Crystal, Space group, System, Theory, Remark, Result
an extra O atom in amorphous Ru72B28, -, "in one cell, at the most stable site, with nearby atoms B 1.44, Ru 2.04, Ru 2.10, Ru 2.16, Ru 2.44 Å away", r2SCAN, a learned potential made the glass, O net atomic charge (Bader partitioning) -1.30 e; approximate partial molar volume of oxygen (per atom) 8.2 Å^3; maximum host-atom displacement d_max (found for boron) 0.83 Å
"B-substituted Ga0.75Sc0.25N in the zinc blende structure, with a B cation site fraction of 4.17%", -, "stress-free, one quasi-random Ga34Sc12B2N48 cell", LDA, not checked against measurements, relative energy with respect to the wurtzite phase 39.2 meV per formula unit
the gas-phase dissociation SbHMe → SbMe + H, -, -, PBE0-D3(BJ)//ωB97X-D3(BJ), not checked against measurements, 0 K bond dissociation energy 2.56 eV
2H-WS2, -, "defect pair of sulfur-site carbon and an interstitial hydrogen atom, 2H polytype, at the measured lattice, charge -1, C3v symmetry, local vibrational mode: the 3rd highest of 4", HSE06, -, harmonic wavenumber ν̃ 664 cm^-1
Ru2Al3, I4/mmm, "interstitial oxygen atom, under 1 bar each of H2O and H2, if no compound forms", r2SCAN, not checked against measurements, "log₁₀ ceq (dissolved O atoms per host atom, T = 100 °C) -17.3; log₁₀ ceq (dissolved O atoms per host atom, T = 400 °C) -10.4; log₁₀ ceq (dissolved O atoms per host atom, T = 800 °C) -7.1"
amorphous indium zinc oxide with an atomic In:Zn ratio of 2:1, -, "O atom (bonded to 3 In; 3.40 Å from the defect) at interstitial H (charge +1; as a hydroxyl; nearest metals Zn at 2.3 Å, In at 2.6 Å, In at 2.7 Å, In at 2.8 Å and In at 2.8 Å)", HSE06 on r2SCAN geometries, such values missed their lab check; a learned potential made the glass, ¹⁷O NMR quadrupolar coupling parameter C_Q 5.12 MHz
reaction 3 Rh(C2H4)2Cp(g) + 8 SiH2I2(g) → Rh3Si4(s) + 3 CpH(g) + 4 SiI4(g) + 6 C2H4(g) + 13/2 H2(g), -, -, ωB97M-V with measured sublimation enthalpies and rev-vdW-DF2's formation energy of the solid, this method missed its lab check, ΔH_rxn(298 K) -6.04 eV
"Al(NMe2)3 adsorbed on Si0.5Ge0.5(100)-(2×1), with one H on each dimer atom", -, "coverage 0.82 per nm², intact", RPBE-D3//r2SCAN+rVV10, "not checked against measurements; one random arrangement of the alloy; counts from the monomer, though the vapour can be largely dimers; at best metastable, as a reacted form is lower in r2SCAN+rVV10", binding energy to the surface (negative if bound) -0.60 eV
borosilicate glass with 4 B per 15 Si and one extra Mo atom, -, "charge +2, Fermi level at mid-gap, mean over cells' lowest sites", HSE06 on r2SCAN geometries, not checked against measurements; the glass is a bond-switching model, solution energy with a gas-phase Mo atom as reference -0.46 eV
Ti_n cluster (n = 3) on a clean wurtzite ZnO(10-10) slab, -, "lowest form found, including any reaction with the surface", rev-vdW-DF2, "the same calculation in r2SCAN+rVV10 missed its lab check; it reacts with the surface, and a lower structure may well be missing", "average adatom–adatom binding energy per atom of the cluster, isolated-adatom reference (positive = attractive) 0.00 eV; per-atom energy with the bulk metal as zero -2.31 eV; cluster binding energy per atom with respect to atoms in vacuum (> 0 if bound) 7.69 eV"
bare AlN(10-10), -, "O atom (in CHO2; bonded to C, and to Al of the surface; one of 2 alike) of reacted HCOOH (split into CHO2 (on Al) and H (on N)), coverage 1.08 per nm²", r2SCAN ΔSCF on r2SCAN+rVV10 geometries, "its lab check passed, but had no case like this; other products may be lower; less sure, as electrons probably drifted into a level that the hole pulls down", oxygen 1s ionisation energy referred to the adsorbate-free surface's vacuum level after calibration against a single measured line 538.11 eV
α-Al2O3, -, "aluminum-site tungsten, neutral, 3 unpaired electrons, 1e20 defects/cm³, 300 K, relaxation-time approximation", r2SCAN + T-matrix and Boltzmann transport, this method missed its lab check; leaves out scattering by the defect's spin or reorientation; may not be converged in the phonon mesh, upper cutoff frequency for 50% of the cumulative phonon thermal conductivity 5.4 THz; phonon mean free path Λ corresponding to a normalized cumulative thermal conductivity of 50% 27 nm
α-cristobalite SiO2(101) with 4.9 Q³ silanols/nm², -, "O atom (in AlClHO; bonded to H and Al; accepting an H bond from O) of the adsorbed product of the step O-AlCl2* + H2O → O-AlCl(OH)* + HCl (earlier: AlCl3 monomer binds at O-H and loses Cl as HCl), coverage 0.61 per nm²", HSE06 ΔSCF on r2SCAN+rVV10 geometries, not checked against measurements; the product may have lower forms, O 1s chemical shift referenced to the oxygen atom bonded to 2 H in the free H2O molecule -1.90 eV
Σ29 (423)[11-2] symmetric tilt grain boundary in fcc Au, -, -, PBEsol + Landauer transport, the same calculation in r2SCAN missed its lab check, AR 0.328 fΩ m²; mean electron reflection probability 22.0 %; specific Landauer conductance (per unit area) 0.6719 ×10¹⁵ S/m²
CFC(O)O(a) → CC(O)O(a) + F(a) on the Rh(211) facet, -, -, rev-vdW-DF2, not checked against measurements, ΔE of reaction with adsorbates at infinite separation -1.08 eV
amorphous In-Ga-Zn-O (In:Ga:Zn = 2:2:1), -, "O atom (neighbours Ga at 1.92 Å (which has 4 O), In at 2.15 Å (6 O), In at 2.36 Å (6 O), In at 2.39 Å (6 O); 2.35 Å from the defect) at interstitial H (charge -1; as H on metal; nearest metals Ga at 1.5 Å, Ga at 2.5 Å, In at 2.6 Å, In at 3.0 Å and In at 3.1 Å)", HSE06 on r2SCAN geometries, such values missed their lab check; a learned potential made the glass; usually not the lowest form at this charge; includes a lasting rearrangement of the glass, ¹⁷O NMR quadrupolar coupling parameter C_Q 3.24 MHz; EFG asymmetry parameter η 0.71
a (001) superlattice of rutile TiO2 and SnO2, -, "5 and 1 cation planes in turn, stress-free, space group Cmcm, the ideal rutile cell's axes a ≤ b, single domain at 0 K and fixed strain", PBEsol, the same calculation in r2SCAN+rVV10 missed its lab check; the rutile cell can't hold a distortion that may lower it; a very soft mode makes the permittivity uncertain normal to the layers; undoped rutile TiO2 comes out much too soft, mean static dielectric constant ε0 235; static εr normal to the layers 415; zero-frequency relative permittivity along a 146; b-axis static dielectric constant 146; c-axis static κ 415
the reaction Ti(CH3)Cl* → TiCl* + CH3* on N/Ti-terminated TiN(100), -, -, rev-vdW-DF2, this method missed its lab check, energy barrier for the surface reaction from the adsorbed initial state 1.66 eV
aqueous-phase scission of the silicon–oxygen bond in Si(OSiH3)2(OH)-OSiH3 (a molecular model for SiO2) by H2SO4, -, "3 further explicit waters, etchant at 1 mol/L, its parts already together, associative path", LC-ωPBE-D3(BJ)/SMD//B3LYP-D4, this method missed its lab check; the change with temperature is unreliable, common logarithm of the transition-state theory (TST) rate per bond per second with 1 molar pre-associated etchant at 80 °C 0.9; common logarithm of the transition-state theory (TST) rate per bond per second with 1 molar pre-associated etchant at 160 °C 1.2
gas-phase dissociation GeCl3(SMe)⁻ → GeCl2(SMe)⁻ + Cl, -, -, ωB97M-V//ωB97X-D3(BJ), not checked against measurements, fragmentation energy at 0 K 2.01 eV
tetragonal perovskite PbTiO3, -, interstitial nitrogen atom, r2SCAN, the spin is unsure; a lower state may be missing; this charge state isn't settled, "local magnetic moment on the N atom in charge state 0, within its PAW sphere 0.40 μB"
clean (110) surface of tungsten, -, "reaction HfI4 → HfI4* (between the inhibitors) at a full inhibitor layer of bis(dimethylamino)dimethylsilane (bound by SiMe2(NMe2)2 → SiC4H12N* + C2H6N*; 1.3 per nm²), 1.48 nm² cell", optB88-vdW//r2SCAN+rVV10, "not checked against measurements; the inhibitors move aside, over an unknown barrier; the top may be a constrained point on the way into the layer", ΔE‡ relative to the separated reactants 0.80 eV; activation barrier from the adsorbed state 1.49 eV
otherwise H-passivated Si(001)-(2×1) surface, -, "band of the symmetric Si-H stretch of SiH3 bonded to Si (one mode per cell) at the reacting site after the step Si2H6(g) → Si2H5* + H* (at the two atoms of one dimer (bare Si and bare Ge)), 2.4 nm² cell", rev-vdW-DF2, not checked against measurements; the product may have lower forms, surface-normal component of the infrared intensity per cell 0.1 km/mol
a free-standing (-101) film of 3 cation layers cut from monoclinic (P21/c) Hf0.5Zr0.5O2, -, "Hf and Zr in alternate planes, bare", one-shot HSE06 on r2SCAN+rVV10 orbitals and geometries, "not checked against measurements; the film left that phase as it relaxed, and what it became depends on the search; the k-mesh can miss a band edge", ionisation potential averaged over the two faces 7.92 eV; electron affinity E_vac − EC (avg. of both sides) 2.46 eV; calculated energy gap (counting any surface states) 5.46 eV
polar orthorhombic (Pca21) Hf0.5Zr0.5O2 with Te on 12.5% of the cation sites, -, "stress-free, one quasi-random Hf14Zr14Te4O64 cell, uniform polarization reversal with oxygen crossing the cation planes, through Pbcm", r2SCAN+rVV10, not checked against measurements, "barrier height for polarization switching 168.8 meV per formula unit; energy of the switched state referenced to the as-built state, dopants staying on the same sites -0.4 meV per formula unit; Ps = ΔP/2 along the c axis 75.0 μC cm⁻²"
InGaZnO4 in the amorphous phase, -, "O atom (bonded to 2 In and 2 Zn at 1.96 to 2.30 Å), defect-free, quenched sample 4", r2SCAN with semicore states, such values missed their lab check; a learned potential made the glass, ¹⁷O NMR quadrupolar coupling parameter C_Q -3.16 MHz
[CuO(H2O)4]⁺ = [Cu(OH)3(H2O)] + H2O + H⁺ (aqueous), -, -, ωB97M-V/C-PCM//B3LYP-D4 with no outer waters and a literature proton hydration energy, the same calculation in ωB97M-V/SMD missed its lab check, ionisation constant pKa at 25 °C 0.8
alpha-Ga2O3, R-3c, "vacancy on O's site, charge +2, no free-carrier scattering, 1e20 defects/cm³", PBEsol (partly with r2SCAN force constants) + T-matrix and Boltzmann transport, the same calculation in r2SCAN missed its lab check on dopants that give free carriers; the defect's scattering is probably a little low; the change in the bonds probably reaches beyond the atoms calculated; a lower structure may have been missed; this charge state may not be the stable one, κ_lat perpendicular to c at 300 K 12.9 W/(m·K); lattice thermal conductivity along the c axis at 300 K 13.3 W/(m·K)
wurtzite AlN with B on 16.7% of the cation sites and Gd on 16.7% of the cation sites, -, "stress-free, one quasi-random Al32B8Gd8N48 cell, single domain", PBEsol, not checked against measurements, "stress-form piezoelectric constant (e33) 1.82 C m⁻²; stress-form piezoelectric constant (e31) -0.47 C m⁻²; stress-form piezoelectric constant (e15) -0.40 C m⁻²; thin-film piezoelectric stress constant e31,f (clamped) -1.20 C m⁻²"
the aqueous equilibrium [Pt(OH)4(H2O)2] + Cl⁻ + H⁺ ⇌ [PtCl(OH)3(H2O)2] + H2O, -, -, DLPNO-CCSD(T)/CBS//B3LYP-D4 plus ωB97M-V/SMD solvation with no outer waters and a literature proton hydration energy, "not checked against measurements, and ωB97M-V/SMD's mean absolute error on binding constants is 8.1 log units", log10 equilibrium constant (25 °C) 16.2
[Cr(NH3)4(H2O)2]³⁺ complex in water, -, "octahedral, quartet", B3LYP-D4/C-PCM with 12 explicit outer waters, -, average Cr–N(NH₃) bond distance 2.075 Å; mean Cr–O(water) bond distance 2.026 Å; number of solute–outer water hydrogen bonds with the solute as donor 13; nHB accepted from outer-shell waters 1
HfO2-on-SiO2 dielectric stack on the (001) surface of silicon, -, "interstitial H (charge -1; 2.2 Å into the amorphous SiO2 from the Si/SiO2 interface at the channel's upper face; nearest its centre are H at 0.0 Å, Si at 1.5 Å and O at 2.5 Å) in a stack", PBEsol on HSE06 geometries, atoms' shifts narrowly missed their lab check; one small model of the interface; includes a wider rearrangement of the stack, "initial-state shift in the 2p binding energy of one silicon atom caused by the defect centered 3.2 Å away -0.09 eV; initial-state shift in the 2p binding energy of one silicon atom caused by the defect centered 3.4 Å away -0.16 eV; initial-state shift in the 1s binding energy of one oxygen atom caused by the defect centered 3.5 Å away 0.01 eV; initial-state shift in the 2p binding energy of one silicon atom caused by the defect centered 3.6 Å away -0.01 eV; defect-induced ΔEB(Si 2p) (initial state, one atom 3.9 Å from the defect center, lower of 2 distinct values there) -0.03 eV; initial-state contribution to the defect-induced Si 2p binding-energy shift ΔEB of an individual atom 3.9 Å from the defect center (algebraically higher of 2 distinct shifts at that distance) 0.07 eV"